CuMn15Se15Br [Cm] by DFT-HSE06 -> crystal density 4.33 g/cm^3, formation energy ΔE_cp relative to the most competing phases 25 meV/atom
BaCuGa [C2/m] by DFT-r2SCAN -> crystal density 5.48 g/cm^3, formation energy ΔE_cp relative to the most competing phases 33 meV/atom, cohesion energy 3.23 eV atom⁻¹, total density of states (TDOS) at E_F 0.66 per eV per atom
Nd1 O4 Ta1 [P2₁/c] by DFT-HSE06 -> crystal density 8.15 g/cm^3, formation energy ΔE_cp relative to the most competing phases 15 meV/atom
Ca1 Mo6 O12 [I4/m] by DFT-HSE06 -> crystal density 6.16 g/cm^3
Co2 Fe1 Pt1 [P4/mmm] by DFT-r2SCAN -> crystal density 12.30 g/cm^3, formation energy ΔE_cp relative to the most competing phases 49 meV/atom, cohesion energy 5.11 eV atom⁻¹, total density of states (TDOS) at E_F 0.72 per eV per atom
Br6 Cl26 Mg15 Os1 [C2/m] by r2SCAN+rVV10 -> crystal density 2.99 g/cm^3, formation energy ΔE_cp relative to the most competing phases 32 meV/atom, cohesion energy 3.63 eV atom⁻¹
H4 Mn1 O6 P2 [C2/c] by r2SCAN+U+rVV10 -> crystal density 2.65 g/cm^3, formation energy ΔE_cp relative to the most competing phases 16 meV/atom
BaSrZnTeO6 [F-43m] by r2SCAN+rVV10 -> crystal density 6.61 g/cm^3, formation energy ΔE_cp relative to the most competing phases 13 meV/atom, cohesion energy 4.83 eV atom⁻¹
B4 La1 W1 [Pbam] by r2SCAN+rVV10 -> crystal density 8.79 g/cm^3, formation energy ΔE_cp relative to the most competing phases 32 meV/atom, cohesion energy 6.81 eV atom⁻¹
Ba1 Ge2 Pd1 Pt1 [I4̄m2] by revTPSS -> crystal density 9.03 g/cm^3, total density of states (TDOS) at E_F 0.63 per eV per atom
Ge1 O6 Sr2 Ti1 [P4/mmm] by DFT-r2SCAN -> crystal density 5.67 g/cm^3, formation energy ΔE_cp relative to the most competing phases 31 meV/atom, cohesion energy 5.88 eV atom⁻¹
Fe1 Sn1 V1 [F4̄3m] by DFT-r2SCAN -> crystal density 7.06 g/cm^3, formation energy ΔE_cp relative to the most competing phases 181 meV/atom, cohesion energy 4.13 eV atom⁻¹, total density of states (TDOS) at E_F 0.53 per eV per atom